DFT results

Mg2AsCl (P3m1, No. 156), under -1.2% of biaxial strain in the (0001) plane (on the ordered crystal's own axes) by DFT-PBEsol => a-axis length 3.984 Å, lattice constant c 6.539 Å
Ga2Al2As3Sb (R3m, No. 160) by DFT-PBE => a-axis length 4.151 Å, lattice constant c 40.68 Å, calculated density 4.430 g/cm³, mean nearest-neighbour (NN) spacing 2.508 Å, smallest interatomic separation 2.479 Å
MoSSe, free-standing 2D crystal by DFT (r2SCAN) => a-axis length 3.251 Å, b-axis length 5.625 Å, thickness d from the bottommost to the topmost atom 3.345 Å
ordered AlP0.5Sb0.5 (P-4m2, No. 115), Si at the Al position, 1 in 16 by DFT-PBEsol => a-axis length 4.103 Å, lattice constant c 5.778 Å, average distance from the dopant site to its 4 nearest neighbors 2.454 Å, relative change in volume per atom -0.725 %
rock-salt calcia (Fm-3m, No. 225) by DFT-PBE => a-axis length 4.825 Å, calculated density 3.315 g/cm³, mean nearest-neighbour (NN) spacing 2.413 Å, mean bond length at the Ca site for 6-fold coordination 2.413 Å [measured: a = 4.807 Å (lime, rock-salt), density 3.3453 g/cm³ (rock salt, 299 K, X-ray density)]
Mg2ZnO3 (C2/m, No. 12) by DFT-PBE => a-axis length 13.18 Å, b-axis length 3.031 Å, lattice constant c 6.048 Å, calculated density 4.579 g/cm³, mean nearest-neighbour (NN) spacing 2.125 Å, interaxial angle β in the conventional cell 103.3 degrees
wurtzite CdTe (P63mc) by DFT-PBEsol => a-axis length 4.585 Å, lattice constant c 7.520 Å [measured: a = 4.57, c = 7.47 Å (wurtzite, 298 K)]
PtCuAl4 (I422, No. 97) by DFT (LDA) => a-axis length 6.044 Å, lattice constant c 4.903 Å, calculated density 6.798 g/cm³, mean nearest-neighbour (NN) spacing 2.544 Å, smallest interatomic separation 2.451 Å